Relaxed structures from a DFT study of O on P's site at the coherent twin boundary on (111) in BP (F-43m)

They can include metastable forms and reference structures, such as a clean host or a free molecule. Learned potentials proposed many of the starting structures, and made any amorphous part.

A guest at one site (B168OP167, charge +1), relaxed in r2SCAN:
336
Lattice="9.6231 -5.5559 0 0 11.1118 0 0 0 36.7155" pbc="T T T"
P 4.823 -2.785 1.946
P 8.031 -2.784 1.946
P 0.01 -0.006 1.945
P 3.218 -0.006 1.945
P 6.427 -0.006 1.946
P 1.614 2.772 1.945
P 4.821 2.772 1.945
P 8.03 2.773 1.946
P 3.218 5.55 1.946
P 6.425 5.549 1.947
P 0.011 5.551 1.947
P 1.615 8.329 1.945
B 6.428 -3.711 2.603
B 1.615 -0.931 2.601
B 4.823 -0.932 2.6
B 8.032 -0.933 2.603
B 0.012 1.846 2.602
B 3.218 1.846 2.601
B 6.426 1.846 2.601
B 1.615 4.623 2.602
B 4.821 4.622 2.602
B 8.031 4.624 2.602
B 0.011 7.404 2.602
B 3.219 7.402 2.601
P 6.431 -3.713 4.568
P 1.617 -0.932 4.567
P 4.825 -0.934 4.564
P 8.036 -0.935 4.568
P 0.015 1.844 4.568
P 3.22 1.844 4.567
P 6.428 1.844 4.565
P 1.617 4.622 4.567
P 4.822 4.62 4.568
P 8.033 4.623 4.567
P 0.014 7.404 4.568
P 3.221 7.401 4.565
B 8.039 -4.64 5.229
B 3.222 -1.858 5.22
B 6.43 -1.86 5.218
B 1.618 0.918 5.224
B 4.824 0.918 5.22
B 8.034 0.919 5.219
B 0.018 3.692 5.229
B 3.216 3.693 5.228
B 6.429 3.697 5.22
B 1.617 6.475 5.22
B 4.825 6.473 5.219
B 0.014 9.259 5.228
P 8.043 -4.639 7.198
P 3.222 -1.86 7.183
P 6.43 -1.86 7.178
P 1.623 0.915 7.191
P 4.826 0.918 7.183
P 8.036 0.918 7.179
P 0.02 3.688 7.198
P 3.217 3.689 7.196
P 6.431 3.696 7.181
P 1.619 6.473 7.181
P 4.827 6.471 7.179
P 0.018 9.259 7.196
B 4.828 -2.788 7.833
B 8.032 -2.785 7.841
B 3.219 -0.006 7.846
B 6.433 -0.009 7.833
B 4.828 2.77 7.838
B 8.035 2.772 7.838
B 0.016 5.545 7.839
B 3.221 5.546 7.838
B 6.434 5.548 7.839
B 1.619 8.324 7.838
B 0.036 0.004 7.876
B 1.619 2.745 7.876
P 8.029 -2.783 9.824
P 3.241 -0.019 9.836
P 6.438 -0.009 9.815
P 4.824 2.769 9.822
P 8.031 2.773 9.82
P 0.017 5.549 9.823
P 3.218 5.549 9.82
P 6.43 5.545 9.823
P 1.618 8.328 9.822
P 4.831 8.319 9.815
P 0.045 0.003 9.897
P 1.624 2.738 9.897
B 8.033 -4.629 10.487
B 6.427 -1.858 10.48
B 4.841 0.913 10.473
B 8.035 0.921 10.479
B 0.006 3.692 10.487
B 3.218 3.701 10.481
B 6.426 3.696 10.482
B 1.616 6.477 10.482
B 4.823 6.471 10.479
B 3.234 9.241 10.473
B 0.008 9.253 10.481
B 1.691 0.876 10.675
O 1.888 0.763 12.325
P 6.414 -1.851 12.438
P 3.227 -1.842 12.421
P 9.618 -1.818 12.436
P 4.812 0.904 12.422
P 8.023 0.955 12.434
P 3.162 3.642 12.424
P 6.411 3.702 12.438
P 1.604 6.488 12.438
P 4.788 6.464 12.434
P 7.988 6.47 12.436
P 0.031 9.331 12.424
B 1.679 -0.756 12.989
B 3.098 1.702 12.989
B 4.821 -0.932 13.094
B 7.994 -0.899 13.111
B 6.402 1.858 13.097
B 1.601 4.63 13.103
B 4.786 4.593 13.097
B 8.018 4.633 13.103
B 0.019 7.448 13.097
B 3.196 7.417 13.097
B 6.38 7.416 13.111
B 9.323 -3.53 13.22
P 1.605 -0.861 15.002
P 3.153 1.819 15.002
P 9.607 -3.694 15.093
P 4.805 -0.922 15.057
P 8.005 -0.906 15.066
P 6.399 1.858 15.052
P 9.615 1.87 15.051
P 1.593 4.638 15.06
P 4.792 4.628 15.051
P 8.007 4.635 15.059
P 3.195 7.419 15.052
P 6.391 7.41 15.066
B 7.975 -2.752 15.724
B 3.199 0.005 15.717
B 6.399 0.012 15.717
B 9.615 0.014 15.711
B 1.592 2.788 15.705
B 4.777 2.771 15.672
B 8.006 2.784 15.71
B 3.195 5.565 15.71
B 6.399 5.556 15.711
B 9.609 5.561 15.706
B 4.793 8.342 15.717
B 1.593 8.368 15.673
P 9.614 -5.549 17.675
P 8.005 -2.77 17.687
P 3.198 0.006 17.678
P 6.403 0.009 17.68
P 9.613 0.011 17.675
P 1.594 2.782 17.675
P 4.785 2.775 17.655
P 8.006 2.784 17.673
P 3.196 5.564 17.673
P 6.401 5.559 17.675
P 4.798 8.341 17.68
P 1.593 8.358 17.655
B 3.195 -1.843 18.329
B 6.399 -1.842 18.333
B 9.613 -1.843 18.327
B 1.594 0.932 18.329
B 4.797 0.933 18.33
B 8.008 0.933 18.33
B 3.195 3.711 18.324
B 6.396 3.705 18.317
B 9.611 3.712 18.324
B 1.594 6.498 18.317
B 4.8 6.488 18.33
B 8.007 6.486 18.327
P 8.01 -4.625 20.294
P 3.197 -1.846 20.295
P 6.405 -1.846 20.298
P 9.614 -1.846 20.294
P 1.594 0.932 20.296
P 4.801 0.933 20.295
P 8.01 0.932 20.295
P 3.198 3.709 20.292
P 6.401 3.706 20.288
P 9.614 3.71 20.292
P 1.595 6.493 20.288
P 4.802 6.487 20.295
B 6.406 -3.699 20.948
B 9.614 -3.699 20.948
B 1.594 -0.92 20.948
B 4.801 -0.92 20.948
B 8.011 -0.92 20.948
B 3.198 1.858 20.948
B 6.405 1.857 20.948
B 9.614 1.859 20.947
B 1.595 4.638 20.943
B 4.801 4.634 20.947
B 8.008 4.633 20.943
B 3.198 7.414 20.948
P 6.409 -3.7 22.915
P 9.616 -3.7 22.914
P 1.596 -0.922 22.914
P 4.804 -0.922 22.915
P 8.013 -0.922 22.915
P 3.2 1.857 22.914
P 6.408 1.856 22.914
P 9.617 1.857 22.913
P 1.597 4.636 22.911
P 4.804 4.633 22.913
P 8.011 4.633 22.911
P 3.2 7.412 22.914
B 9.615 -5.552 23.566
B 4.805 -2.774 23.568
B 8.013 -2.774 23.568
B 3.2 0.004 23.568
B 6.409 0.004 23.568
B 9.617 0.004 23.567
B 1.597 2.783 23.566
B 4.805 2.782 23.568
B 8.013 2.782 23.567
B 3.201 5.56 23.567
B 6.408 5.559 23.567
B 1.597 8.338 23.568
P 9.618 -5.554 25.532
P 4.807 -2.775 25.533
P 8.015 -2.775 25.533
P 3.203 0.003 25.533
P 6.411 0.003 25.533
P 9.619 0.003 25.532
P 1.599 2.781 25.532
P 4.807 2.781 25.533
P 8.015 2.781 25.532
P 3.203 5.558 25.532
P 6.411 5.558 25.532
P 1.6 8.337 25.533
B 8.015 -4.628 26.188
B 3.204 -1.85 26.188
B 6.412 -1.85 26.188
B 9.619 -1.849 26.188
B 1.6 0.928 26.187
B 4.808 0.928 26.188
B 8.016 0.928 26.188
B 3.204 3.706 26.188
B 6.412 3.706 26.188
B 9.619 3.706 26.188
B 1.6 6.484 26.188
B 4.808 6.484 26.188
P 8.018 -4.629 28.177
P 3.207 -1.851 28.177
P 6.414 -1.851 28.177
P 9.622 -1.851 28.177
P 1.603 0.927 28.177
P 4.81 0.927 28.177
P 8.018 0.927 28.177
P 3.207 3.705 28.177
P 6.414 3.705 28.177
P 9.622 3.705 28.177
P 1.603 6.483 28.177
P 4.81 6.482 28.177
B 4.811 -2.778 28.837
B 8.019 -2.778 28.836
B -0.001 0 28.836
B 3.207 0 28.836
B 6.415 0 28.837
B 1.603 2.778 28.836
B 4.811 2.778 28.837
B 8.019 2.778 28.837
B 0 5.556 28.837
B 3.207 5.556 28.837
B 6.415 5.556 28.837
B 1.603 8.334 28.837
P 4.813 -2.779 30.8
P 8.021 -2.779 30.8
P 0.002 -0.001 30.8
P 3.209 -0.001 30.8
P 6.417 -0.001 30.8
P 1.606 2.777 30.8
P 4.813 2.777 30.8
P 8.021 2.777 30.8
P 0.002 5.555 30.8
P 3.21 5.555 30.8
P 6.417 5.555 30.8
P 1.606 8.333 30.8
B 6.418 -3.705 31.454
B 1.606 -0.927 31.454
B 4.814 -0.927 31.454
B 8.022 -0.927 31.454
B 0.002 1.851 31.454
B 3.21 1.851 31.454
B 6.418 1.851 31.454
B 1.606 4.629 31.454
B 4.814 4.629 31.454
B 8.022 4.629 31.454
B 0.002 7.407 31.454
B 3.21 7.407 31.454
P 6.42 -3.707 33.42
P 1.609 -0.929 33.42
P 4.816 -0.929 33.42
P 8.024 -0.929 33.42
P 0.005 1.849 33.42
P 3.212 1.849 33.42
P 6.42 1.849 33.42
P 1.609 4.627 33.42
P 4.816 4.627 33.42
P 8.024 4.627 33.42
P 0.005 7.405 33.42
P 3.212 7.405 33.42
B 8.024 -4.633 34.075
B 3.213 -1.855 34.075
B 6.421 -1.855 34.075
B 1.609 0.923 34.075
B 4.817 0.923 34.075
B 8.025 0.923 34.075
B 0.005 3.701 34.075
B 3.213 3.701 34.075
B 6.421 3.701 34.075
B 1.609 6.479 34.075
B 4.817 6.479 34.075
B 0.005 9.257 34.075
P 8.027 -4.634 36.041
P 3.216 -1.856 36.041
P 6.423 -1.856 36.04
P 1.611 0.922 36.04
P 4.819 0.921 36.041
P 8.027 0.922 36.041
P 0.008 3.7 36.041
P 3.215 3.7 36.04
P 6.423 3.7 36.04
P 1.611 6.478 36.04
P 4.819 6.477 36.041
P 0.008 9.256 36.04
B 4.82 -2.783 36.696
B 8.028 -2.783 36.696
B 0.008 -0.004 36.696
B 3.216 -0.004 36.696
B 6.424 -0.005 36.696
B 1.612 2.773 36.696
B 4.82 2.773 36.696
B 8.027 2.774 36.696
B 0.008 5.552 36.697
B 3.216 5.551 36.696
B 6.423 5.551 36.697
B 1.612 8.33 36.696

A guest at one site (B168OP167, charge +1), relaxed in r2SCAN:
336
Lattice="9.6231 -5.5559 0 0 11.1118 0 0 0 36.7155" pbc="T T T"
P 4.811 -2.777 1.942
P 8.02 -2.777 1.942
P 0 0 1.935
P 3.208 -0.026 1.919
P 6.415 0 1.935
P 1.581 2.792 1.919
P 4.834 2.792 1.919
P 8.018 2.779 1.942
P 0 5.556 1.942
P 3.208 5.556 1.935
P 6.415 5.556 1.942
P 1.604 8.335 1.942
B 3.208 1.853 2.239
B 6.415 -3.703 2.599
B 1.602 -0.918 2.595
B 4.813 -0.918 2.595
B 8.018 -0.925 2.599
B 0.006 1.847 2.595
B 6.409 1.847 2.595
B 1.611 4.628 2.595
B 4.804 4.628 2.595
B 8.021 4.631 2.599
B 0 7.408 2.599
B 3.208 7.407 2.599
P 6.415 -3.704 4.56
P 1.66 -0.871 4.559
P 4.755 -0.871 4.559
P 8.007 -0.919 4.561
P 0.075 1.874 4.559
P 6.34 1.874 4.559
P 1.623 4.554 4.559
P 4.792 4.554 4.559
P 8.031 4.637 4.561
P 0 7.408 4.56
P 3.208 7.394 4.561
O 3.207 1.852 4.901
B 8.06 -4.623 5.218
B 6.389 -1.82 5.218
B 9.614 -1.846 5.217
B 7.979 0.933 5.218
B 1.788 1.033 5.238
B 4.628 1.032 5.238
B 3.208 3.493 5.238
B 6.424 3.71 5.217
B 1.618 6.444 5.218
B 4.797 6.444 5.218
B 3.208 9.25 5.217
B 0.026 9.292 5.218
P 8.027 -4.626 7.178
P 3.208 -1.852 7.183
P 6.408 -1.847 7.178
P 1.626 0.939 7.199
P 4.79 0.939 7.199
P 8.011 0.93 7.178
P -0.001 3.705 7.183
P 3.208 3.679 7.199
P 6.416 3.705 7.183
P 1.604 6.474 7.178
P 4.811 6.474 7.178
P 0.007 9.265 7.178
B 8.017 -2.774 7.832
B 0.007 0.005 7.827
B 6.408 0.005 7.827
B 9.619 0.001 7.832
B 8.021 2.782 7.832
B 3.208 5.548 7.827
B 6.42 5.556 7.832
B 1.606 8.331 7.832
B 4.809 8.331 7.832
B 3.208 -0.004 7.86
B 1.6 2.781 7.86
B 4.815 2.781 7.86
P 8.018 -2.776 9.822
P 0.004 0.003 9.821
P 3.208 -0.002 9.839
P 6.411 0.003 9.821
P 9.621 0.001 9.822
P 1.602 2.78 9.839
P 4.813 2.78 9.839
P 8.021 2.78 9.822
P 3.208 5.551 9.821
P 6.418 5.557 9.822
P 1.605 8.332 9.822
P 4.811 8.332 9.822
B 8.021 -4.628 10.478
B 6.413 -1.851 10.478
B 9.62 -1.85 10.485
B 1.604 0.926 10.49
B 4.812 0.926 10.49
B 8.017 0.928 10.478
B 3.208 3.705 10.49
B 6.419 3.706 10.485
B 1.604 6.48 10.478
B 4.812 6.48 10.478
B 0.002 9.261 10.478
B 3.208 9.256 10.485
P 8.02 -4.629 12.442
P 6.415 -1.851 12.442
P 9.621 -1.85 12.446
P 1.603 0.926 12.449
P 4.812 0.926 12.449
P 8.018 0.927 12.442
P 3.208 3.705 12.449
P 6.417 3.706 12.446
P 1.604 6.481 12.442
P 4.811 6.481 12.442
P 0.001 9.261 12.442
P 3.208 9.258 12.446
B 6.415 -3.704 13.094
B 9.622 -3.703 13.098
B 1.604 -0.927 13.098
B 4.811 -0.927 13.098
B 8.018 -0.925 13.097
B 3.208 1.852 13.099
B 6.416 1.853 13.098
B 1.603 4.631 13.098
B 4.812 4.631 13.098
B 8.021 4.631 13.097
B 0 7.408 13.094
B 3.208 7.407 13.097
P 6.415 -3.703 15.06
P 1.604 -0.926 15.062
P 4.812 -0.926 15.062
P 8.018 -0.925 15.061
P -0.001 1.853 15.062
P 3.208 1.852 15.063
P 6.416 1.853 15.062
P 1.603 4.631 15.062
P 4.812 4.631 15.062
P 8.02 4.631 15.061
P 0 7.408 15.06
P 3.208 7.407 15.061
B 4.811 -2.778 15.714
B 8.018 -2.777 15.714
B 0 0.001 15.714
B 3.207 0 15.714
B 6.415 0.001 15.714
B 1.603 2.779 15.714
B 4.812 2.779 15.714
B 8.02 2.779 15.714
B -0.001 5.557 15.714
B 3.207 5.556 15.714
B 6.416 5.557 15.714
B 1.604 8.334 15.714
P 4.811 -2.778 17.678
P 8.019 -2.777 17.678
P 0 0.001 17.679
P 3.208 0 17.679
P 6.415 0.001 17.679
P 1.604 2.779 17.679
P 4.812 2.779 17.679
P 8.02 2.779 17.678
P 0 5.557 17.678
P 3.208 5.556 17.679
P 6.416 5.557 17.678
P 1.604 8.334 17.678
B 8.019 -4.629 18.331
B 3.207 -1.852 18.331
B 6.415 -1.852 18.331
B 1.604 0.926 18.331
B 4.811 0.926 18.331
B 8.019 0.927 18.331
B -0.001 3.704 18.331
B 3.207 3.704 18.331
B 6.415 3.704 18.331
B 1.603 6.482 18.331
B 4.811 6.482 18.331
B 0 9.26 18.331
P 8.019 -4.629 20.295
P 3.208 -1.852 20.295
P 6.415 -1.852 20.295
P 1.604 0.926 20.295
P 4.811 0.926 20.295
P 8.019 0.927 20.295
P 0 3.704 20.295
P 3.208 3.704 20.295
P 6.415 3.704 20.295
P 1.604 6.482 20.295
P 4.811 6.482 20.295
P 0 9.26 20.295
B 6.415 -3.704 20.949
B 1.604 -0.926 20.949
B 4.811 -0.926 20.949
B 8.019 -0.926 20.949
B 0 1.852 20.949
B 3.207 1.852 20.949
B 6.415 1.852 20.949
B 1.603 4.63 20.949
B 4.811 4.63 20.949
B 8.019 4.63 20.949
B 0 7.408 20.949
B 3.207 7.408 20.949
P 6.415 -3.704 22.912
P 1.604 -0.926 22.912
P 4.811 -0.926 22.912
P 8.019 -0.926 22.912
P 0 1.852 22.912
P 3.207 1.852 22.913
P 6.415 1.852 22.912
P 1.604 4.63 22.912
P 4.811 4.63 22.912
P 8.019 4.63 22.912
P 0 7.408 22.912
P 3.207 7.408 22.912
B 4.811 -2.778 23.566
B 8.019 -2.778 23.566
B 0 0 23.566
B 3.207 0 23.566
B 6.415 0 23.566
B 1.604 2.778 23.566
B 4.811 2.778 23.566
B 8.019 2.778 23.566
B 0 5.556 23.566
B 3.207 5.556 23.566
B 6.415 5.556 23.566
B 1.604 8.334 23.566
P 4.811 -2.778 25.528
P 8.019 -2.777 25.528
P 0 0 25.528
P 3.207 0 25.529
P 6.415 0 25.528
P 1.604 2.778 25.529
P 4.811 2.778 25.529
P 8.019 2.778 25.528
P 0 5.556 25.528
P 3.207 5.556 25.528
P 6.415 5.556 25.528
P 1.604 8.334 25.528
B 8.019 -4.63 26.184
B 3.207 -1.852 26.184
B 6.415 -1.852 26.184
B 1.603 0.926 26.184
B 4.811 0.926 26.184
B 8.019 0.926 26.184
B 0 3.704 26.184
B 3.207 3.704 26.184
B 6.415 3.704 26.184
B 1.603 6.482 26.184
B 4.811 6.482 26.184
B 0 9.26 26.184
P 8.019 -4.629 28.17
P 3.207 -1.852 28.171
P 6.415 -1.852 28.17
P 1.603 0.926 28.171
P 4.811 0.926 28.171
P 8.019 0.927 28.17
P -0.001 3.704 28.171
P 3.207 3.704 28.171
P 6.415 3.704 28.171
P 1.603 6.482 28.17
P 4.811 6.482 28.17
P 0 9.26 28.17
B 4.811 -2.778 28.83
B 8.019 -2.777 28.83
B 0 0 28.83
B 3.207 0 28.83
B 6.415 0 28.83
B 1.603 2.778 28.83
B 4.811 2.778 28.83
B 8.019 2.779 28.83
B -0.001 5.557 28.83
B 3.207 5.557 28.83
B 6.415 5.557 28.83
B 1.604 8.334 28.83
P 4.811 -2.779 30.79
P 8.018 -2.777 30.79
P -0.001 0 30.79
P 3.207 0 30.79
P 6.415 0 30.79
P 9.622 0.001 30.79
P 1.603 2.779 30.79
P 4.812 2.779 30.79
P 8.02 2.779 30.79
P 3.207 5.556 30.79
P 6.416 5.557 30.79
P 1.603 8.333 30.79
B 6.415 -3.704 31.446
B 9.622 -3.703 31.444
B 1.603 -0.927 31.444
B 4.812 -0.927 31.444
B 8.019 -0.926 31.445
B 3.207 1.852 31.443
B 6.416 1.853 31.444
B 1.603 4.631 31.444
B 4.812 4.631 31.444
B 8.019 4.63 31.445
B 0 7.408 31.446
B 3.207 7.408 31.445
P 6.415 -3.704 33.41
P 9.62 -3.703 33.406
P 4.812 -0.928 33.406
P 8.018 -0.925 33.409
P 3.207 1.852 33.406
P 6.418 1.853 33.406
P 1.602 4.632 33.406
P 4.813 4.632 33.406
P 8.02 4.631 33.409
P 0 7.408 33.41
P 3.207 7.407 33.409
P 1.603 10.184 33.406
B 8.018 -4.629 34.067
B 3.208 -1.852 34.06
B 6.416 -1.852 34.067
B 1.601 0.925 34.054
B 4.814 0.925 34.054
B 8.02 0.926 34.067
B 0 3.705 34.06
B 3.208 3.707 34.054
B 6.415 3.704 34.061
B 1.603 6.483 34.067
B 4.812 6.483 34.067
B -0.001 9.26 34.067
P 8.018 -4.629 36.031
P 6.415 -1.852 36.031
P 9.616 -1.847 36.025
P 1.598 0.923 36.015
P 4.817 0.923 36.016
P 8.02 0.927 36.032
P 3.207 3.711 36.016
P 6.422 3.709 36.026
P 1.603 6.483 36.031
P 4.812 6.483 36.032
P 0 9.259 36.031
P 3.207 9.252 36.025
B 3.208 0.003 36.648
B 1.606 2.777 36.648
B 4.809 2.777 36.648
B 4.812 -2.777 36.691
B 8.019 -2.779 36.691
B 6.417 0 36.687
B 8.019 2.777 36.691
B 0.001 5.557 36.691
B 3.208 5.558 36.687
B 6.414 5.557 36.691
B 9.622 5.556 36.687
B 1.603 8.335 36.691

A guest at one site (B168OP167, charge +1), relaxed in r2SCAN:
336
Lattice="9.6231 -5.5559 0 0 11.1118 0 0 0 36.7155" pbc="T T T"
B 3.219 0.036 0.019
B 1.64 2.771 0.019
P 4.82 -2.772 1.94
P 8.03 -2.77 1.943
P 0.007 0.005 1.941
P 6.425 0.007 1.94
P 8.039 2.785 1.934
P 0.009 5.561 1.94
P 3.218 5.561 1.94
P 6.431 5.57 1.934
P 1.616 8.34 1.943
P 3.224 0.038 2.016
P 1.645 2.774 2.016
P 4.841 2.795 1.957
B 6.424 -3.695 2.594
B 1.607 -0.915 2.6
B 4.819 -0.924 2.595
B 8.027 -0.919 2.595
B 0.011 1.85 2.6
B 6.441 1.864 2.586
B 1.609 4.636 2.595
B 4.834 4.648 2.586
B 8.028 4.636 2.593
B 0.012 7.412 2.594
B 3.217 7.412 2.595
B 3.291 1.901 2.791
O 3.49 2.016 4.449
P 4.762 -0.865 4.54
P 6.413 1.872 4.538
P 1.631 4.557 4.54
P 4.828 4.619 4.538
P 6.389 -3.687 4.551
P 9.589 -3.693 4.553
P 8.011 -0.925 4.554
P 8.015 4.628 4.554
P 0.001 7.377 4.551
P 3.204 7.401 4.554
P 1.595 10.152 4.553
B 4.699 1.075 5.108
B 3.28 3.533 5.108
B 9.618 -1.857 5.22
B 6.386 -1.816 5.213
B 8.002 0.919 5.214
B 6.422 3.709 5.209
B 9.596 3.676 5.227
B 1.62 6.44 5.213
B 4.797 6.471 5.214
B 7.981 6.473 5.227
B 3.201 9.259 5.22
B 1.3 0.751 5.339
P 4.754 0.958 7.119
P 3.206 3.639 7.119
P 6.393 -1.851 7.167
P 9.608 -1.858 7.174
P 1.584 0.915 7.209
P 8 0.919 7.168
P 6.406 3.699 7.172
P 9.607 3.683 7.181
P 1.593 6.463 7.167
P 4.795 6.47 7.168
P 7.993 6.479 7.181
P 3.194 9.251 7.174
B 8.001 -2.778 7.829
B 3.193 -0.011 7.823
B 6.378 0.006 7.79
B 9.606 -0.008 7.827
B 1.587 2.771 7.823
B 4.801 2.772 7.834
B 8 2.765 7.834
B 3.193 5.521 7.79
B 6.394 5.547 7.834
B 9.577 5.53 7.841
B 1.594 8.319 7.829
B 4.795 8.324 7.827
P 8.002 -2.781 9.816
P 3.195 -0.007 9.814
P 6.389 0 9.796
P 9.606 -0.008 9.813
P 1.591 2.771 9.814
P 4.798 2.77 9.816
P 8.004 2.77 9.819
P 3.194 5.533 9.796
P 6.4 5.547 9.819
P 9.606 5.546 9.827
P 1.592 8.322 9.816
P 4.796 8.324 9.813
B 6.397 -1.854 10.465
B 9.609 -1.859 10.472
B 1.59 0.919 10.473
B 4.795 0.921 10.473
B 7.999 0.917 10.467
B 3.195 3.693 10.473
B 6.401 3.696 10.477
B 9.61 3.692 10.476
B 1.593 6.468 10.465
B 4.793 6.47 10.467
B 8.002 6.478 10.476
B 3.194 9.251 10.472
P 6.402 -1.855 12.432
P 9.611 -1.859 12.436
P 1.592 0.92 12.438
P 4.799 0.92 12.437
P 8.004 0.918 12.433
P 3.195 3.697 12.437
P 6.403 3.697 12.439
P 9.612 3.697 12.439
P 1.594 6.472 12.432
P 4.796 6.474 12.433
P 8.007 6.476 12.439
P 3.196 9.254 12.436
B 9.611 -3.71 13.09
B 4.799 -0.932 13.09
B 8.007 -0.933 13.088
B 3.196 1.846 13.09
B 6.403 1.845 13.09
B 9.611 1.843 13.085
B 1.592 4.623 13.09
B 4.799 4.623 13.09
B 8.007 4.624 13.09
B 3.195 7.401 13.088
B 6.401 7.403 13.085
B 1.592 10.179 13.09
P 9.614 -3.709 15.057
P 4.802 -0.931 15.056
P 8.009 -0.931 15.055
P 3.198 1.847 15.056
P 6.406 1.847 15.056
P 9.613 1.846 15.053
P 1.594 4.625 15.056
P 4.801 4.625 15.056
P 8.01 4.625 15.056
P 3.198 7.403 15.055
P 6.405 7.404 15.053
P 1.594 10.181 15.057
B 8.009 -2.783 15.709
B 3.198 -0.005 15.71
B 6.406 -0.005 15.71
B 9.614 -0.005 15.709
B 1.595 2.773 15.71
B 4.802 2.773 15.71
B 8.01 2.773 15.709
B 3.198 5.551 15.71
B 6.406 5.552 15.709
B 9.614 5.551 15.71
B 1.594 8.329 15.709
B 4.802 8.329 15.709
P 8.012 -2.781 17.676
P 3.201 -0.003 17.676
P 6.408 -0.004 17.676
P 9.616 -0.003 17.676
P 1.597 2.775 17.676
P 4.805 2.775 17.676
P 8.013 2.774 17.676
P 3.201 5.553 17.676
P 6.408 5.553 17.676
P 9.616 5.553 17.676
P 1.597 8.33 17.676
P 4.804 8.33 17.676
B 6.409 -1.855 18.33
B 9.616 -1.855 18.33
B 1.597 0.923 18.33
B 4.805 0.923 18.33
B 8.013 0.923 18.33
B 3.201 3.701 18.33
B 6.409 3.701 18.33
B 9.617 3.701 18.33
B 1.597 6.479 18.33
B 4.805 6.479 18.33
B 8.013 6.479 18.33
B 3.201 9.256 18.33
P 6.411 -1.854 20.296
P 9.619 -1.854 20.296
P 1.6 0.924 20.297
P 4.807 0.924 20.297
P 8.015 0.924 20.296
P 3.204 3.702 20.297
P 6.411 3.702 20.296
P 9.619 3.702 20.296
P 1.6 6.48 20.296
P 4.807 6.48 20.296
P 8.015 6.48 20.296
P 3.203 9.258 20.296
B 9.619 -3.706 20.951
B 4.808 -0.928 20.951
B 8.015 -0.928 20.951
B 3.204 1.85 20.951
B 6.412 1.85 20.951
B 9.619 1.85 20.951
B 1.6 4.628 20.951
B 4.808 4.628 20.951
B 8.015 4.628 20.951
B 3.204 7.406 20.951
B 6.412 7.406 20.951
B 1.6 10.184 20.951
P 6.414 -3.704 22.917
P 9.622 -3.704 22.917
P 1.602 -0.926 22.917
P 4.81 -0.926 22.917
P 8.018 -0.926 22.917
P 3.206 1.852 22.917
P 6.414 1.852 22.917
P 9.622 1.852 22.917
P 1.602 4.63 22.917
P 4.81 4.63 22.917
P 8.018 4.63 22.917
P 3.206 7.408 22.917
B 9.622 -5.556 23.572
B 4.811 -2.778 23.572
B 8.018 -2.778 23.572
B 3.207 0 23.572
B 6.414 0 23.572
B 9.622 0 23.572
B 1.603 2.778 23.572
B 4.81 2.778 23.572
B 8.018 2.778 23.572
B 3.207 5.556 23.572
B 6.414 5.556 23.572
B 1.603 8.334 23.572
P 4.813 -2.777 25.536
P 8.021 -2.777 25.536
P 0.001 0.001 25.536
P 3.209 0.001 25.536
P 6.417 0.001 25.536
P 1.605 2.779 25.536
P 4.813 2.779 25.536
P 8.021 2.779 25.536
P 0.001 5.557 25.536
P 3.209 5.557 25.536
P 6.417 5.557 25.536
P 1.605 8.335 25.536
B 8.021 -4.628 26.193
B 3.209 -1.85 26.192
B 6.417 -1.85 26.193
B 1.606 0.928 26.193
B 4.814 0.927 26.193
B 8.021 0.927 26.193
B 0.002 3.706 26.192
B 3.21 3.706 26.193
B 6.417 3.706 26.192
B 1.606 6.484 26.193
B 4.813 6.484 26.193
B 0.002 9.262 26.193
P 8.024 -4.627 28.182
P 3.212 -1.849 28.181
P 6.42 -1.849 28.182
P 1.608 0.929 28.181
P 4.817 0.929 28.182
P 8.024 0.929 28.182
P 0.005 3.707 28.181
P 3.212 3.708 28.182
P 6.42 3.707 28.181
P 1.608 6.485 28.182
P 4.816 6.485 28.182
P 0.004 9.263 28.182
B 4.816 -2.774 28.842
B 8.025 -2.775 28.842
B 0.005 0.004 28.842
B 3.213 0.004 28.842
B 6.421 0.003 28.843
B 1.609 2.782 28.842
B 4.817 2.781 28.842
B 8.024 2.781 28.842
B 0.005 5.559 28.842
B 3.213 5.56 28.843
B 6.42 5.559 28.842
B 1.609 8.338 28.842
P 4.819 -2.772 30.804
P 8.027 -2.774 30.804
P 0.007 0.005 30.805
P 3.215 0.005 30.804
P 6.424 0.004 30.807
P 1.611 2.783 30.804
P 4.818 2.783 30.804
P 8.026 2.782 30.804
P 0.008 5.56 30.804
P 3.215 5.562 30.807
P 6.422 5.56 30.804
P 1.611 8.34 30.804
B 6.423 -3.699 31.458
B 1.612 -0.92 31.46
B 4.819 -0.921 31.461
B 8.03 -0.923 31.463
B 0.009 1.857 31.46
B 3.215 1.857 31.459
B 6.422 1.857 31.46
B 1.612 4.635 31.461
B 4.818 4.635 31.46
B 8.026 4.635 31.459
B 0.008 7.413 31.458
B 3.215 7.416 31.463
P 6.425 -3.698 33.422
P 1.614 -0.917 33.426
P 4.822 -0.918 33.426
P 8.033 -0.923 33.429
P 0.012 1.858 33.426
P 3.217 1.858 33.424
P 6.424 1.857 33.425
P 1.615 4.636 33.426
P 4.82 4.636 33.425
P 8.028 4.636 33.423
P 0.01 7.414 33.422
P 3.217 7.419 33.429
B 8.03 -4.623 34.076
B 3.218 -1.836 34.091
B 6.427 -1.846 34.079
B 1.616 0.934 34.085
B 4.819 0.933 34.082
B 8.03 0.931 34.078
B 0.019 3.706 34.091
B 3.217 3.708 34.082
B 6.423 3.709 34.08
B 1.614 6.49 34.079
B 4.821 6.489 34.078
B 0.011 9.267 34.076
P 8.032 -4.622 36.038
P 6.428 -1.845 36.041
P 4.822 0.936 36.049
P 8.031 0.931 36.039
P 3.221 3.709 36.049
P 6.426 3.711 36.045
P 1.615 6.49 36.041
P 4.822 6.49 36.039
P 0.012 9.268 36.038
P 3.22 -1.831 36.063
P 1.619 0.935 36.053
P 0.024 3.705 36.063
B 4.823 -2.77 36.697
B 8.034 -2.773 36.698
B 0.012 0.008 36.695
B 6.426 0.007 36.695
B 4.819 2.783 36.704
B 8.034 2.785 36.692
B 0.012 5.562 36.697
B 3.219 5.563 36.696
B 6.428 5.566 36.692
B 1.615 8.344 36.698
